Task: estimate the HSE06-D3(BJ)//r2SCAN+rVV10 with a ωB97M-V cluster correction result for the etch step (*O)2Si(OH)2 + H2O(g) + H2O(g) → (*O)Si(OH)3 + *OH + H2O(g) (H2O breaking the Si-O back bond, with a second H2O as the proton's relay; once the site has reacted with 1 H2O) on amorphous SiO2 with 1.4 free OH per nm² (at the Si that starts bonded to O at 1.61, O at 1.63, O at 1.63 and O at 1.64 Å, whose 1.61 Å bond breaks, 1.45 nm² cell) (remark: r2SCAN+rVV10 missed its lab check on barriers; a higher saddle may lie on the way; one patch of a glass that a learned potential made; one site of one small amorphous model; the barrier may be largely the molecule's release from another site; the saddle may be that of another motion; the surface is metastable, as it has a lower form).
Answer: activation energy Ea with respect to the adsorbed reactant state 2.50 eV, relative TS energy (separated reactants = 0) 0.31 eV and ΔE‡_rev (adsorbed products → TS) 1.16 eV